Computed values

Bi3SbTe6 (P21/m, No. 11), (10-2) facet, Te termination above Te and SbTe2, from the bulk band edges / r²SCAN+rVV10 / CBM depth below vacuum 4.39 eV
AuCsTe (Pmma, No. 51), (001) facet, CsTe termination above 2 Au, from the bulk band edges / hybrid DFT (HSE06) / CBM depth below vacuum 2.21 eV